{"compound": "Ba2Mn2FeCoP4", "space_group": "#21", "system": "pressure: 6 GPa", "method": "PBEsol", "V/N [Å^3/atom]": 16}
{"compound": "ordered In0.25Ga0.75As", "space_group": "#6", "system": "in the unit cell of InGa3P4", "method": "GW (G0W0@r²SCAN)", "computed minimum vertical band gap [eV]": 1.519, "lab value": "In0.25Ga0.75As (alloy, F-43m): band gap = 1.18 eV (film, strained on GaAs, optical measurement)"}